First-principles data

[DFT (r2SCAN)] AlMn₂C (10-11) [P6₃/mmc]: E_surf = 1.82 J m⁻²
[DFT (r2SCAN)] iridium monosilicide (100) [P2₁3]: E_surf = 1.43 J m⁻²
[DFT (r2SCAN)] MnHfGe (0001) [P-62m]: E_surf = 2.12 J m⁻²
[DFT (r2SCAN)] divanadium phosphide (140) [Amm2]: E_surf = 2.34 J m⁻²